| Crystal | Symmetry | Case | Method | Remark | Formation energy [eV] |
|---|---|---|---|---|---|
| Cu7Sn | Fm-3m | neutral Cu-on-Sn antisite, 32-atom cell, Sn-rich | r2SCAN+SOC | doubtful: it includes the strain energy of another functional's geometry | -0.38 |
| Al<sub>5</sub>NiPdCa | Imm2, no. 44 | neutral vacant Ni site, 32-atom supercell, referenced to the pure elements | r2SCAN meta-GGA | - | 2.00 |
| PdPtF<sub>5</sub> | C2/c, no. 15 | neutral Cu at an interstitial site, 28-atom supercell, referenced to the pure elements | HSE06 hybrid DFT | doubtful: it includes the strain energy of another functional's geometry | -2.92 |
| TiNb2Ru6Al3 | I4/mmm | neutral Ru vacancy (next to 4 Al and 4 Nb), 24-atom cell, from the pure elements | rev-vdW-DF2 | doubtful: it includes the strain energy of another functional's geometry | 2.21 |
| AlPd<sub>12</sub>Sc<sub>3</sub> | P4/mmm, no. 123 | neutral B at an interstitial site, 32-atom supercell, referenced to the pure elements | MACE-MPA-0 (machine-learned potential) | - | -0.86 |
| ordered Mg<sub>0.375</sub>Zn<sub>0.625</sub>O | R3m, no. 160 | neutral vacant Zn site (site 2 of 5), 48-atom supercell, referenced to the pure elements | WC | doubtful: it includes the strain energy of another functional's geometry | 6.15 |
| Au4Ag | I4/mmm | neutral Au vacancy (next to 12 Au), 25-atom cell, Ag-rich | OFR2 | doubtful: it includes the strain energy of another functional's geometry | 0.61 |
| Pt<sub>3</sub>SnZrSe<sub>10</sub> | P3m1, no. 156 | neutral vacant Se site (site 5 of 10), 45-atom supercell, referenced to the pure elements | r2SCAN+D3(BJ)-ATM | - | 1.53 |